Simulation summary

ThNCl (P4/nmm, #129), electrons by HSE06 with spin–orbit coupling -> maximum S²σ/τ at 300 K 3.3 ×10¹⁰ W/(m K² s), maximum S²σ/τ at 600 K 9.2 ×10¹⁰ W/(m K² s), maximum S²σ/τ at 900 K 16 ×10¹⁰ W/(m K² s)
BaSrF4 (I41/amd, #141), electrons by HSE06 with spin–orbit coupling -> maximum S²σ/τ at 300 K 3.0 ×10¹⁰ W/(m K² s), maximum S²σ/τ at 600 K 8.3 ×10¹⁰ W/(m K² s), maximum S²σ/τ at 900 K 15 ×10¹⁰ W/(m K² s)